{"formula": "Ni2Al3", "sg": "P-3m1", "case": "Br trapped at a vacancy of Ni, Br next to 7 Al", "xc": "r2SCAN", "closest Br-Al contact [angstrom]": 2.24, "distance from Br to the nearest ideal Ni lattice site (vacant) [angstrom]": 0.61}